First-principles data

| compound | space group | theory | result |
|---|---|---|---|
| Hf2CuSi4 | Cmcm | r²SCAN | elastic constant (C11) 260 GPa; elastic constant (C12) 86.7 GPa; elastic constant (C13) 99.3 GPa; elastic constant (C22) 194 GPa; elastic constant (C23) 90.0 GPa; elastic constant (C33) 274 GPa |
| Ca2IrB | R3m | r2SCAN+rVV10 | elastic constant (C11) 126 GPa; elastic constant (C12) 65.2 GPa; elastic constant (C13) 18.9 GPa; elastic constant (C33) 90.5 GPa; elastic constant (C44) 7.5 GPa; elastic constant (C14) 3.0 GPa |
| BaSrCuGe2Si | Fmmm | r²SCAN | elastic constant (C11) 140 GPa; elastic constant (C12) 23.6 GPa; elastic constant (C13) 31.6 GPa; elastic constant (C22) 99.6 GPa; elastic constant (C23) 22.0 GPa; elastic constant (C33) 132 GPa |
| Ir2Al9 | P21/c | r²SCAN | elastic constant (C46) -0.5 GPa |